DFT results

According to HSE06 hybrid DFT, Ti3In3Al2 (P-62m) has a bulk modulus of 103 GPa. At the DFT (PBEsol) level, CaMgSe2 (No. 166) shows a bulk modulus of 58 GPa. According to PET-OMat-S (machine-learned potential), Sc6SbAs2Se3 (C2/m) has a bulk modulus of 78 GPa. According to HSE06 hybrid DFT, CaNi2Zr2 (No. 139) has a bulk modulus of 87 GPa.